Simulation summary

Formula & Space group & Case & Functional & Remark & Result \\
\hline
CuCoCr4S8 & F-43m & neutral H interstitial, 28-atom cell & DFT-HSE06 & - & density of states within about 0.4 eV of the Fermi level 0.191 states/eV per atom; spin polarisation near the Fermi level 80.44 %; net spin moment of the cell 27 μB; largest spin moment on one atom 2.987 μB \\
tetragonal Co$_{8}$NiB$_{2}$Si$_{4}$ & I-42m & neutral V$_\text{Co}$ defect, 30-atom host supercell & DFT (LDA) & - & density of states within about 0.4 eV of the Fermi level 0.830 states/eV per atom \\
Au7In6Sn2 & R3 & Ge substituting for Sn (10-fold site), 1 in 4 & OFR2 & - & density of states within about 0.4 eV of the Fermi level 0.374 states/eV per atom \\
monoclinic VIr$_{2}$Se$_{6}$ & C2/m & - & DFT-PBEsol & - & density of states within about 0.4 eV of the Fermi level 0.535 states/eV per atom \\
infinite-layer SrCuO2 & P4/mmm & Al substituting for Cu, 8.33% Al & DFT-PBEsol & - & density of states within about 0.4 eV of the Fermi level 0.175 states/eV per atom \\
triclinic TiRhPtCu & P-1 & - & r²SCAN+SOC & - & density of states within about 0.4 eV of the Fermi level 0.322 states/eV per atom \\
ZrFe3B2 & P6/mmm & - & DFT-HSE06 & - & density of states within about 0.4 eV of the Fermi level 0.408 states/eV per atom; spin polarisation near the Fermi level 12.83 %; largest spin moment on one atom 2.699 μB \\
α-TiCu$_{4}$ & - & - & r²SCAN+rVV10 & - & density of states within about 0.4 eV of the Fermi level 0.522 states/eV per atom \\
hexagonal CoPt$_{2}$ & P-62m & Ni$_\text{Pt}$ defect (12-fold site), substituted fraction x = 1/18 & DFT-r2SCAN & - & density of states within about 0.4 eV of the Fermi level 0.830 states/eV per atom; spin polarisation near the Fermi level -61.71 %; net spin moment of the cell 26.58 μB; largest spin moment on one atom 2.302 μB \\
orthorhombic LaZn$_{5}$Ga$_{2}$ & Immm & - & HSE12s & - & density of states within about 0.4 eV of the Fermi level 0.244 states/eV per atom \\
triclinic Hf$_{3}$V$_{2}$Se$_{10}$ & P-1 & - & TASK & - & density of states within about 0.4 eV of the Fermi level 0.423 states/eV per atom; spin polarisation near the Fermi level 69.09 %; largest spin moment on one atom 1.788 μB \\
tetragonal Ta$_{3}$Si$_{2}$ & P4/mbm & Sn$_\text{Si}$ defect, substituted fraction x = 1/12 & r²SCAN+rVV10 & - & density of states within about 0.4 eV of the Fermi level 0.482 states/eV per atom \\
hexagonal Pd$_{6}$HfGe$_{4}$ & P-6m2 & - & WC & - & density of states within about 0.4 eV of the Fermi level 0.362 states/eV per atom \\
PdPtSb2 & P-3m1 & - & WC & - & density of states within about 0.4 eV of the Fermi level 0.509 states/eV per atom \\
trigonal HfNb$_{7}$C$_{6}$Si$_{2}$ & P3m1 & W$_\text{Nb}$ defect (site 5 of 7), 14.3% W doping & DFT (LDA) & - & density of states within about 0.4 eV of the Fermi level 0.379 states/eV per atom \\
cubic MgHfPtZn & F-43m & neutral N$_\text{i}$ defect, 32-atom host supercell & r²SCAN+SOC & - & density of states within about 0.4 eV of the Fermi level 0.328 states/eV per atom \\
Sc2MoSi2 & P4/mbm & - & OFR2 & - & density of states within about 0.4 eV of the Fermi level 0.607 states/eV per atom \\
B2 ruthenium aluminide & - & - & HSEsol & - & density of states within about 0.4 eV of the Fermi level 0.576 states/eV per atom \\
trigonal Pt$_{7}$Cu$_{2}$ & P-31m & Fe$_\text{Cu}$ defect, substituted fraction x = 1/6 & DFT-r2SCAN & - & density of states within about 0.4 eV of the Fermi level 0.919 states/eV per atom; spin polarisation near the Fermi level -4.19 %; net spin moment of the cell 5.275 μB; largest spin moment on one atom 3.628 μB \\
trigonal Ru$_{2}$Co$_{3}$ & P3m1 & - & BEEF-vdW & - & density of states within about 0.4 eV of the Fermi level 1.082 states/eV per atom; spin polarisation near the Fermi level -24.84 %; largest spin moment on one atom 1.666 μB \\
cubic NbCo$_{5}$ & F-43m & Ta$_\text{Nb}$ defect, substituted fraction x = 1/4 & HISS & doubtful: the cells may be in different spin or electronic states, so their differences needn't come from the stated change & density of states within about 0.4 eV of the Fermi level 0.392 states/eV per atom; spin polarisation near the Fermi level -10.57 %; net spin moment of the cell 29.68 μB; largest spin moment on one atom 2.014 μB \\
LaPtPdIn & P-6m2 & Ag substituting for Pt, 1 in 8 & DFT-r2SCAN & - & density of states within about 0.4 eV of the Fermi level 0.485 states/eV per atom \\
tetragonal Ti$_{4}$MnAu$_{3}$ & P4/mmm & Zr$_\text{Ti}$ defect (13-fold site), 25% Zr doping & DFT-r2SCAN & - & density of states within about 0.4 eV of the Fermi level 0.766 states/eV per atom; spin polarisation near the Fermi level 10.39 %; net spin moment of the cell 1.999 μB; largest spin moment on one atom 0.882 μB \\
monoclinic MgZr$_{3}$Pt$_{2}$PdIn$_{2}$ & Cm & neutral V$_\text{Zr}$ defect (13-fold site), 27-atom host supercell & DFT-PBEsol & - & density of states within about 0.4 eV of the Fermi level 0.604 states/eV per atom \\